First-principles data

Q: What does DFT (r2SCAN) give for Y2RuSn2 (No. 12)?
A: The ωp is 2.73 eV, the Fermi-surface rms average of vF is 3.99 ×10⁵ m/s, the resistivity–mean free path product (ρλ) is 29.3 ×10⁻¹⁶ Ω m², the smallest principal plasma frequency is 1.66 eV, the largest principal plasma frequency is 3.90 eV and the ρλ product along the best axis is 15.9 ×10⁻¹⁶ Ω m².

Q: What does DFT (r2SCAN) give for Ho2NiGe6 (No. 38)?
A: The C_abs/V of a small sphere in water (400–700 nm) is 13 μm²/μm³ and the C_abs/V of a small sphere in water (700–1350 nm) is 4.0 μm²/μm³.

Task: estimate the r2SCAN+rVV10 result for K3PbIn3Br8 (R-3m).
Answer: average electron effective mass 0.51 mₑ

Task: estimate the DFT (r2SCAN) result for CuAuSe3S (P21/m).
Answer: 3d-projected electron count per Cu site in the occupied bands 9.7, barycentre of the filled part of the Cu 3d band referenced to the valence band edge Ev -2.23 eV, 5d-projected electron count per Au site in the occupied bands 9.3, barycentre of the filled part of the Au 5d band referenced to the valence band edge Ev -4.83 eV, 4p-projected electron count per Se site in the occupied bands 4.4 and barycentre of the filled part of the Se 4p band referenced to the valence band edge Ev -3.59 eV

Q: What does DFT (r2SCAN) give for LaScNi2Al4 (No. 38)?
A: The ωp is 3.37 eV, the Fermi-surface rms average of vF is 3.47 ×10⁵ m/s, the resistivity–mean free path product (ρλ) is 17.5 ×10⁻¹⁶ Ω m², the smallest principal plasma frequency is 2.63 eV, the largest principal plasma frequency is 3.90 eV and the ρλ product along the best axis is 13.7 ×10⁻¹⁶ Ω m².

Task: estimate the DFT (r2SCAN) result for MoNi2Rh (No. 119).
Answer: real part of the relative permittivity at 633 nm 9.8 and imaginary relative permittivity (2nk) at 633 nm 40

Task: estimate the r2SCAN+rVV10 result for NbBi2 (No. 12).
Answer: heat of formation 0.00 eV/atom

Q: What does r2SCAN+U give for Sr2MnAsO6 (No. 87)?
A: The theoretical E_gap is 0.62 eV.